fluorine interstitial in the subsurface region of IrSi(011) (Si-terminated), cell axes with b < a < c, 1.3 F/nm², most stable site 2.15–4.3 Å below the surface
functional: RPBE on rescaled rev-vdW-DF2 geometries
remark: the same calculation in rev-vdW-DF2 missed its lab check on pure metals; a whole plane shifted sideways, so it may depend on the slab's size
absorption energy E_abs of F referenced to HF(g) − 1/2 H2(g) (negative when exothermic): 3.32 eV
energy with respect to surface-adsorbed F: 4.77 eV

subsurface B interstitial in tetragonal MoSi2(110), Mo/Si-terminated, 1.9 B atoms/nm², lowest-energy site 2.15–4.3 Å below the surface
functional: rev-vdW-DF2
remark: this method missed its lab check on pure metals
B absorption energy E_abs referenced to gas-phase BH3 − 3/2 H2 (negative values are exothermic): 0.39 eV
energy with respect to surface-adsorbed B: 0.73 eV

interstitial B atom in the subsurface layers of the Al/Ru-terminated RuAl(110) slab, 1.3 B atoms/nm², lowest-energy site 2.15–4.3 Å below the surface
functional: r²SCAN+rVV10 on rescaled rev-vdW-DF2 geometries
remark: the same calculation in rev-vdW-DF2 missed its lab check on pure metals; the slab may have a lower magnetic state
B absorption energy E_abs referenced to gas-phase BH3 − 3/2 H2 (negative values are exothermic): -0.25 eV
energy with respect to surface-adsorbed B: 1.10 eV

nitrogen interstitial in the subsurface region of Al3Ta(110) (Al-terminated), 1.4 N atoms/nm², lowest-energy site 2.15–5 Å below the surface
functional: BEEF-vdW on rescaled rev-vdW-DF2 geometries
remark: the same calculation in rev-vdW-DF2 missed its lab check on pure metals
N absorption energy E_abs referenced to gas-phase NH3 − 3/2 H2 (negative values are exothermic): 1.45 eV
energy with respect to surface-adsorbed N: 1.37 eV

subsurface H interstitial in Ti(0001), 1.9 H atoms/nm², lowest-energy site 2.15–4.3 Å below the surface
functional: rev-vdW-DF2
remark: magnetic, but relaxed without spin
dissociative absorption energy of gaseous H2 per H atom (negative for exothermic uptake): -0.52 eV

sulfur interstitial in the subsurface region of ZrSi2(021) (Si-terminated), c < a < b setting, S coverage 1.6 nm⁻², lowest-energy site at depth ≤ 2.58 Å
functional: BEEF-vdW on rescaled rev-vdW-DF2 geometries
remark: the same calculation in rev-vdW-DF2 missed its lab check on pure metals; metastable, as a structure with a displaced host atom lies over 1 eV lower
E_abs(S) relative to gas-phase H2S minus H2 (negative = energetically favorable): 2.61 eV
energy with respect to surface-adsorbed S: 4.61 eV

subsurface interstitial F under the Mo(111) surface, 1.9 F atoms/nm², most stable site 2.15 to 4.3 Å deep
functional: r²SCAN+rVV10 on rescaled rev-vdW-DF2 geometries
remark: the same calculation in rev-vdW-DF2 missed its lab check on pure metals
absorption energy E_abs of F referenced to HF(g) − 1/2 H2(g) (negative when exothermic): 3.72 eV
energy with respect to surface-adsorbed F: 5.45 eV

subsurface interstitial H under the Cu(100) surface, 1.7 H atoms/nm², most stable site 2.15 to 4.3 Å deep
functional: RPBE on rescaled rev-vdW-DF2 geometries
dissociative absorption energy of gaseous H2 per H atom (negative for exothermic uptake): 0.54 eV

subsurface interstitial H under the Rh(111) surface, 1.8 H atoms/nm², most stable site 2.15 to 4.3 Å deep
functional: BEEF-vdW on rescaled rev-vdW-DF2 geometries
dissociative absorption energy of gaseous H2 per H atom (negative for exothermic uptake): 0.48 eV

interstitial N atom in the subsurface layers of the Si/Ti-terminated TiSi(210) slab, axes b < c < a, 1.0 N atoms/nm², most stable site up to 2.15 Å deep
functional: RPBE on rescaled rev-vdW-DF2 geometries
remark: the same calculation in rev-vdW-DF2 missed its lab check on pure metals
N absorption energy E_abs referenced to gas-phase NH3 − 3/2 H2 (negative values are exothermic): 0.73 eV
energy with respect to surface-adsorbed N: 0.71 eV

interstitial F atom in the subsurface layers of the Co/Si-terminated CoSi2(110) slab, most stable subsurface site within 2.15 Å of the surface, 1.2 F per nm²
functional: RPBE on rescaled rev-vdW-DF2 geometries
remark: the same calculation in rev-vdW-DF2 missed its lab check on pure metals
absorption energy E_abs of F referenced to HF(g) − 1/2 H2(g) (negative when exothermic): 3.21 eV
energy with respect to surface-adsorbed F: 4.21 eV

subsurface B interstitial in TiN(100), 1.4 B atoms/nm², lowest-energy site 2.15–4.3 Å below the surface
functional: RPBE on rescaled rev-vdW-DF2 geometries
remark: the same calculation in rev-vdW-DF2 missed its lab check on pure metals
B absorption energy E_abs referenced to gas-phase BH3 − 3/2 H2 (negative values are exothermic): 4.13 eV
energy with respect to surface-adsorbed B: 3.19 eV